Simulation summary

r²SCAN gives an H atom (neighbours Zn at 1.58 Å (which has 2 O), Zn at 1.88 Å (4 O); nearest O at 2.47 and 2.62 Å) at an O vacancy with one H 2.3 Å away (charge 0; as H on metal; the missing O was bonded to 1 Ga and 2 Zn; the metals nearest to the vacant site are Ga at 1.6 Å, Zn at 2.0 Å, Zn at 2.7 Å, Ga at 3.0 Å and Ga at 3.7 Å) in amorphous InGaZnO₄ with a low mass density of 5.53 g cm⁻³ (remark: not checked against measurements; a learned potential made the glass; the structure isn't a minimum in HSE06; it may ionize in a larger cell; this form is never the stable one in HSE06) an isotropic ¹H hyperfine coupling of 220 MHz, a principal ¹H hyperfine value (smallest in size) of 216 MHz, a principal ¹H hyperfine value (middle in size) of 219 MHz and a principal ¹H hyperfine value (largest in size) of 225 MHz.